Simulation summary

At the r2SCAN+rVV10 level, IrGe₄ in P3₁21 shows a bulk modulus of 127 GPa.

According to DFT-r2SCAN, Cu₄Pt₃Mn in Immm has a bulk modulus of 191 GPa.